Computed values

When neutral interstitial Sn in SnCdK2 [No. 63] (32 atoms/cell) is calculated with DFT-r2SCAN, the largest atomic shift in the host crystal is 1.148 Å.

We ran DFT-r2SCAN on a neutral F interstitial in VScO3 [No. 62] (40 atoms/cell) and found that its largest atomic shift in the host crystal is 0.609 Å.